Calculated properties

* monoclinic MoTaNbAlC3 in Pm, No. 6: LDA (remark: doubtful: it includes the strain energy of another functional's geometry) mixing energy relative to MoNb2AlC3 and MoTa2AlC3 in the R3m structure -0.612 meV atom⁻¹